First-principles data

Compound	Symmetry	System	Functional	Result
MnS3V	P-1	wavelength: 633, thickness: 10	r2SCAN	flat-surface absorptance averaged over the solar spectrum 64 %; luminous transmittance in daylight (10 nm film) 44 %; bandwidth of hyperbolic dispersion 0.00 eV; difference in reflectivity between polarization directions at a wavelength of 633 nm 7 points; spectrally averaged (400–700 nm) volume-normalised absorption of a small nanosphere in water 11.0 μm² per μm³; spectrally averaged (700–1350 nm) volume-normalised absorption of a small nanosphere in water 5.0 μm² per μm³
Sc2CoCuSn2	P3m1	-	r2SCAN+rVV10	flat-surface absorptance averaged over the solar spectrum 51 %; luminous transmittance in daylight (10 nm film) 26 %; plasmonic figure of merit −ε′/ε″ at 633 nm 0.00; reflectance (633 nm) 48 %; CIELAB a* − b* -2.5
Bi4Ir6O19	I23	-	r2SCAN	flat-surface absorptance averaged over the solar spectrum 70 %; luminous transmittance in daylight (10 nm film) 70 %; plasmonic figure of merit −ε′/ε″ at 633 nm 0.00; reflectance (633 nm) 17 %; mean interband contribution to Im ε between 800 and 2500 nm 13.4; spectrally averaged (700–1350 nm) volume-normalised absorption of a small nanosphere in water 10.4 μm² per μm³
C2NbV	R-3m	-	r2SCAN	flat-surface absorptance averaged over the solar spectrum 42 %; luminous transmittance in daylight (200 nm film) 0.00 %; plasmonic figure of merit −ε′/ε″ at 555 nm 0.00; reflectance (555 nm) 47 %; difference in reflectivity between polarization directions at a wavelength of 555 nm 6 points
Fe2NZr4	Fd-3m	-	r2SCAN	flat-surface absorptance averaged over the solar spectrum 43 %; luminous transmittance in daylight (200 nm film) 0.00 %; plasmonic figure of merit −ε′/ε″ at 555 nm 0.08; reflectance (555 nm) 54 %
corundum-type titanium(III) oxide	-	wavelength: 1000, thickness: 10	r2SCAN	flat-surface absorptance averaged over the solar spectrum 48 %; luminous transmittance in daylight (10 nm film) 53 %; bandwidth of hyperbolic dispersion 0.49 eV; difference in reflectivity between polarization directions at a wavelength of 1000 nm 3 points
delta-Sb2Te	-	wavelength: 633, thickness: 10	r2SCAN+rVV10	flat-surface absorptance averaged over the solar spectrum 31 %; luminous transmittance in daylight (10 nm film) 9 %; bandwidth of hyperbolic dispersion 0.00 eV; difference in reflectivity between polarization directions at a wavelength of 633 nm 1 points; spectrally averaged (400–700 nm) volume-normalised absorption of a small nanosphere in water 7.2 μm² per μm³; spectrally averaged (700–1350 nm) volume-normalised absorption of a small nanosphere in water 1.9 μm² per μm³
S5Ti	Cmcm	-	r2SCAN+D4	flat-surface absorptance averaged over the solar spectrum 61 %; plasmonic figure of merit −ε′/ε″ at 633 nm 0.00; reflectance (633 nm) 37 %; difference in reflectivity between polarization directions at a wavelength of 633 nm 19 points
ZrTe5	Cmcm	-	r2SCAN+D4	flat-surface absorptance averaged over the solar spectrum 54 %; plasmonic figure of merit −ε′/ε″ at 633 nm 0.00; reflectance (633 nm) 48 %; difference in reflectivity between polarization directions at a wavelength of 633 nm 28 points
ErPt6U	P4/mmm	-	r2SCAN+rVV10	flat-surface absorptance averaged over the solar spectrum 48 %; luminous transmittance in daylight (10 nm film) 13 %; plasmonic figure of merit −ε′/ε″ at 633 nm 0.00; reflectance (633 nm) 51 %; mean interband contribution to Im ε between 800 and 2500 nm 19.0; spectrally averaged (700–1350 nm) volume-normalised absorption of a small nanosphere in water 2.7 μm² per μm³
Cu2Te3Ti	C2/m	wavelength: 2500, thickness: 10	r2SCAN+rVV10	flat-surface absorptance averaged over the solar spectrum 58 %; luminous transmittance in daylight (10 nm film) 31 %; bandwidth of hyperbolic dispersion 0.00 eV; difference in reflectivity between polarization directions at a wavelength of 2500 nm 6 points
InN4Nb3	Pm-3m	-	r2SCAN	flat-surface absorptance averaged over the solar spectrum 23 %; luminous transmittance in daylight (10 nm film) 55 %; plasmonic figure of merit −ε′/ε″ at 800 nm 2.86; reflectance (800 nm) 89 %